Computed values

rev-vdW-DF2 gives NH2NH on Cp-precovered Mo(321) (2.4 Cp/nm²) (lateral cell area: 1.67 nm²) (remark: the layer has a lower arrangement that the search missed) a shortest bond from adsorbate N to surface Mo of 2.14 Å, a longest N-H bond length within the adsorbate of 1.03 Å and a N-N bond length within the adsorbate of 1.45 Å.